* InSi (#119), at 2 GPa: PW91 density of states within about 0.2 eV of the Fermi level 0.504 states/eV per atom, mean Fermi velocity 10.13 10⁵ m/s
* AlBe2GaIr4 (#166), -1.6% biaxial strain in the (0001) plane: DFT-r2SCAN density of states within about 0.2 eV of the Fermi level 0.217 states/eV per atom, energy relative to the unstrained cell 8.959 meV/atom, mean in-plane stress, positive in tension -7.153 GPa